At the r2SCAN+rVV10 level, the reaction I(g) → I(surface) on clean Ir(100) surface after uptake of 10.2 I atoms/nm² (1.18 nm² cell) (remark: this method missed its lab check; a rebuilt layer, which a real surface needn't reach) shows a mean reaction energy (from zero up to this coverage) of -2.59 eV.